Computed values

Calculations on Ag incorporated on the In sublattice (Ag_{In}) in trigonal InAu2PdCo [No. 156] (1 of 6 replaced) with r2SCAN (remark: doubtful) yield a ΔE_sub of 1.1 eV.
Calculations on tetragonal Hg3CdSe4 [No. 121] with r2SCAN yield a VRH shear modulus G of 13.67 GPa, an aggregate Young's modulus Y (VRH) of 37.62 GPa, an elastic modulus C11 of 60.02 GPa, an elastic modulus C12 of 45.49 GPa, an elastic modulus C13 of 45.55 GPa and an elastic modulus C33 of 60.10 GPa.
Calculations on rhombohedral NiPd5 [No. 155] with vdW-DF2 yield a theoretical energy gap of 0.0 eV.
Calculations on Fe5Pt4Pd [P4/mmm] with HSE06 yield a N(E) within ~0.2 eV of EF of 0.417 states/eV per atom, a spin polarisation near the Fermi level of -50.57 % and a maximum atom-resolved spin moment of 3.490 Bohr magnetons.
Calculations on a neutral O vacancy (V_{O}) (site 1 of 7) in monoclinic CrLiP2O7 [No. 4] (supercell of 44 atoms) with PBEsol yield a net spin magnetic moment per cell of 12 Bohr magnetons and a maximum atom-resolved spin moment of 2.556 Bohr magnetons.
With r2SCAN+SOC, we obtain for a (100)-oriented surface of orthorhombic In2Pd3Sb [No. 63] (film thickness 12.2 Å) an electron work function of 4.4 eV.
With mBEEF, we obtain for monoclinic Sc4PAsBi2 [No. 10] a N(E) within ~0.4 eV of EF of 0.269 states/eV per atom.
Calculations on orthorhombic Sc2Zr6Si [No. 71] with optB88-vdW (remark: doubtful: it includes the strain energy of another functional's geometry) yield a formation energy of -0.1 eV/atom.